First-principles data

Compound & Symmetry & Case & Theory & Remark & Result \\
\hline
hexagonal ZnTe & No. 186 & gold-on-zinc substitution, on 1 of 18 sublattice sites & vdW-DF3-opt1 & doubtful: it includes the strain energy of another functional's geometry & ΔE$_{sub}$ 1.42 eV \\
NaZn$_{15}$O$_{16}$ & No. 217 & - & r2SCAN & - & cell parameter a 9.138 Å \\
HfRh$_6$Al$_5$ & No. 12 & neutral hafnium-on-aluminum antisite defect (site 2 of 3), 36-atom host supercell, chemical potentials taken from the elemental phases & PBEsol & - & defect formation energy 0.79 eV \\
(100) ordered Ba$_{0.2}$Ca$_{0.8}$Te surface & No. 12 & 13.1 Å thick film & HSE06 & - & theoretical direct band gap 2.022 eV \\
MoO$_2$Cl$_2$ & No. 9 & two-dimensional crystal, layer count 1 & LDA & doubtful & orientationally averaged effective hole mass (harmonic average) 1.934 m₀ \\
TaWS$_3$Se & No. 6 & two-dimensional crystal, number of layers: 3 & HSE12+SOC & doubtful & work function 5.73 eV \\
Sc2Ti2CBi2 & I4/mmm & (001) surface, 7.4 Å film & PBEsol & - & surface formation energy 0.58 J/m^2 \\
VMoSb$_4$ & No. 8 & bismuth-on-antimony substitution (next to 2 Mo, 3 Sb and 1 V), on 1 of 24 sublattice sites & LDA & - & N(E) within ~0.4 eV of E$_F$ 0.563 states/eV per atom \\
NaPd$_3$Si$_2$ & No. 44 & neutral silicon vacancy (site 1 of 2), 36-atom host supercell, chemical potentials taken from the elemental phases & PBEsol & - & defect formation energy 2.19 eV \\
Ca$_3$NbN$_3$ & No. 63 & - & M06-2X & - & theoretical max. energy gap near E$_F$ 3.293 eV; theoretical HOMO-LUMO gap 3.293 eV \\
TaTi$_5$WCo$_5$ & No. 44 & - & EAM (force field) & - & K$_0$ 136 GPa \\
(100) YFe$_2$Ge$_2$ surface & No. 139 & 3.9 Å thick film & HISS & - & N(E) within ~0.2 eV of E$_F$ 0.276 states/eV per atom; spin polarization P close to the Fermi level 89.23 %; largest atomic spin magnetic moment 2.760 μ_B \\